{"formula": "Al2 F8 Hf1", "sg": "C2/m, #12", "case": "+2% biaxial strain in the (010) plane", "xc": "GLLB-SC", "remark": "doubtful", "harmonic average of the effective mass of holes over crystal directions [m0]": 3.097}
{"formula": "C6H12O6Re2S2", "sg": "P-1, #2", "case": "at 4 GPa", "xc": "DFT-LDA", "harmonic average of the effective mass of holes over crystal directions [m0]": 3.346}
{"formula": "Ag1 Ba1 Hf1 Na1 S4", "sg": "P-421m, #113", "xc": "r2SCAN meta-GGA", "harmonic average of the effective mass of holes over crystal directions [m0]": 1.808, "energy difference ΔE with respect to the I-4 ordered configuration [meV/atom]": 6.727}
{"formula": "wurtzite-derived beryllium silicon nitride", "case": "-1.5% biaxial strain in the (010) plane", "xc": "DFT (PBEsol)", "harmonic average of the effective mass of holes over crystal directions [m0]": 0.757, "strain energy E_s [meV/atom]": 6.608, "mean in-plane stress σ_∥ (positive = tensile) [GPa]": -8.373}
{"formula": "cubic perovskite sodium niobium oxide", "xc": "PBEsol+U", "remark": "doubtful", "harmonic average of the effective mass of holes over crystal directions [m0]": 1.591}
{"formula": "titanite-type CaGe2O5", "sg": "C2/c, #15", "xc": "DFT (PBEsol)", "harmonic average of the effective mass of holes over crystal directions [m0]": 2.582}
{"formula": "Cl6 Na2 Pu1", "sg": "C2/m, #12", "xc": "PBEsol+U+D4", "remark": "doubtful", "harmonic average of the effective mass of holes over crystal directions [m0]": 2.020}
{"formula": "BaNb2O6", "sg": "Pmma", "xc": "EV93", "harmonic average of the effective mass of holes over crystal directions [m0]": 2.285}
{"formula": "TiSHCl", "sg": "R3m", "xc": "rVV10", "harmonic average of the effective mass of holes over crystal directions [m0]": 1.218}
{"formula": "RbCaH3", "sg": "Pm-3m", "case": "+1.6% biaxial strain in the (001) plane", "xc": "TPSS", "remark": "doubtful", "harmonic average of the effective mass of holes over crystal directions [m0]": 1.874}
{"formula": "Ga2F3", "sg": "C2/m", "case": "at 8 GPa", "xc": "r2SCAN meta-GGA", "remark": "doubtful: two programs disagree under PBEsol", "harmonic average of the effective mass of holes over crystal directions [m0]": 1.120}
{"formula": "Li8 O8 Pb1 Sn1", "sg": "Amm2, #38", "xc": "LDA+U", "harmonic average of the effective mass of holes over crystal directions [m0]": 1.527}
{"formula": "Zn2HgS2Te", "sg": "I-4m2", "case": "at 6 GPa", "xc": "r2SCAN meta-GGA", "harmonic average of the effective mass of holes over crystal directions [m0]": 0.235}
{"formula": "CO2", "sg": "Pbcn", "case": "at 4 GPa", "xc": "DFT-LDA", "remark": "doubtful", "harmonic average of the effective mass of holes over crystal directions [m0]": 2.321}
{"formula": "Mg4 O8 Si1 Sn1", "sg": "P3m1, #156", "case": "+2% uniaxial strain along [1-100]", "xc": "r2SCAN meta-GGA", "harmonic average of the effective mass of holes over crystal directions [m0]": 3.621, "strain energy E_s [meV/atom]": 0.575, "σ_uniaxial (tensile > 0) [GPa]": 0.903}
{"formula": "Rb4BeAsP", "sg": "R3m", "case": "on the lattice of Cs4BeAsP", "xc": "r2SCAN meta-GGA", "harmonic average of the effective mass of holes over crystal directions [m0]": 2.326}
{"formula": "RbCdInCl6", "sg": "P312", "xc": "AM05", "remark": "doubtful", "harmonic average of the effective mass of holes over crystal directions [m0]": 6.144}
{"formula": "Si5 Sn1", "sg": "C222, #21", "xc": "GLLB-SC", "harmonic average of the effective mass of holes over crystal directions [m0]": 0.206}
{"formula": "Al4 As1 In1 Sb4", "sg": "Imm2, #44", "case": "on the lattice of GaAl4AsSb4", "xc": "DFT (PBEsol)", "harmonic average of the effective mass of holes over crystal directions [m0]": 0.175}
{"formula": "Au2InAsSe4", "sg": "I-4", "case": "on the lattice of Au2GaAsSe4", "xc": "HSE06 hybrid DFT", "remark": "doubtful", "harmonic average of the effective mass of holes over crystal directions [m0]": 1.970}
{"formula": "ordered Mg0.4Zn0.6S", "sg": "I-4m2, #119", "xc": "MS1", "harmonic average of the effective mass of holes over crystal directions [m0]": 0.568}
{"formula": "C4H12I4N2", "sg": "P-1, #2", "case": "at 3 GPa", "xc": "r²SCAN+D3(BJ)", "harmonic average of the effective mass of holes over crystal directions [m0]": 1.190}
{"formula": "TlAu2PO4", "sg": "I-42m", "xc": "MVS", "harmonic average of the effective mass of holes over crystal directions [m0]": 1.123, "median of the optical transition energies [eV]": 6.029}
{"formula": "ZnSe (zinc(II) selenide)", "sg": "P42/mnm, #136", "case": "-1.5% biaxial strain in the (100) plane", "experiment": "unstrained ZnSe (F-43m): hole mass = 0.6 m_e (density-of-states)", "xc": "r2SCAN meta-GGA", "harmonic average of the effective mass of holes over crystal directions [m0]": 0.376, "strain energy E_s [meV/atom]": 1.863, "mean in-plane stress σ_∥ (positive = tensile) [GPa]": -0.663}
{"formula": "C1 N1 Rb1 S1", "sg": "Pbcm, #57", "xc": "DFT-LDA", "remark": "doubtful", "harmonic average of the effective mass of holes over crystal directions [m0]": 1.387}
{"formula": "Nb1 O6 Rb2 Ta1", "sg": "Imm2, #44", "case": "+3.38% shear strain between [010] and [100]", "xc": "DFT (PBEsol)", "remark": "doubtful", "harmonic average of the effective mass of holes over crystal directions [m0]": 1.589}
{"formula": "F6 In2 Mo1 Na1", "sg": "Fm-3m, #225", "xc": "DFT (PBEsol)", "remark": "doubtful", "harmonic average of the effective mass of holes over crystal directions [m0]": 7.121}
{"formula": "C12 O12 Ru4 S4", "sg": "I-43m, #217", "case": "at 3 GPa", "xc": "HSE06 hybrid DFT", "remark": "doubtful", "harmonic average of the effective mass of holes over crystal directions [m0]": 4.795}
{"formula": "C4H7BrINSe2", "sg": "Cc, #9", "case": "on the lattice of C4H7BrINS2", "xc": "r2SCAN meta-GGA", "remark": "doubtful", "harmonic average of the effective mass of holes over crystal directions [m0]": 2.745}
{"formula": "Al1 Ga2 O6 Sc1", "sg": "C2/m, #12", "case": "on the lattice of Lu2ScAlO6", "xc": "DFT (PBEsol)", "harmonic average of the effective mass of holes over crystal directions [m0]": 0.837}
{"formula": "Mg2 O8 Sb2 Sr1", "sg": "R-3, #148", "case": "+1.5% biaxial strain in the (0001) plane", "xc": "DFT (PBEsol)", "harmonic average of the effective mass of holes over crystal directions [m0]": 2.709, "strain energy E_s [meV/atom]": 2.972, "mean in-plane stress σ_∥ (positive = tensile) [GPa]": 2.497}
{"formula": "Br2 I2 Ti1", "sg": "Cmmm, #65", "case": "+5.4% shear strain between [001] and [100]", "xc": "SCAN", "harmonic average of the effective mass of holes over crystal directions [m0]": 1.536}